Computed values

crystal  space group  case  functional  shortest I-Ru distance [Å]  shortest I-Al distance [Å]  distance of I from the nearest vacated Ru site [Å]
ruthenium monoaluminide  Pm3̄m  interstitial I atom, another low site, I takes a site of Al and pushes that atom out, I next to 7 Ru and 5 Al, host Al/Ru displaced off the lattice sites, 0.13 Å from the nearest ideal Al site  r²SCAN  2.48  2.75  2.7